DFT results

Compound, Space group, Functional, γ at τ_max [%], Theoretical shear strength of the (001) planes in the a direction [GPa]
Cr9FeB6, I4/m, DFT (r2SCAN), 16, 27.8
TiTaSb, I4/mmm, DFT (r2SCAN), 22, 4.84